Calculated properties

At the r²SCAN level, ordered Cs1.5Na0.5Mo0.5W0.5O4 [P3m1] (+1% (0001) biaxial strain) shows a lowest ω_opt(Γ) (< 0 if imaginary) of 29.44 cm⁻¹, an average ε∞ of 2.692, an orientationally averaged refractive index in the long-wavelength limit of 1.641 and a double refraction (ne − no) of 0.033.

At the PBEsol level, ordered ZnSnAs1.5Sb0.5 [C2] (-0.8% (001) biaxial strain) shows a lowest ω_opt(Γ) (< 0 if imaginary) of 52.29 cm⁻¹.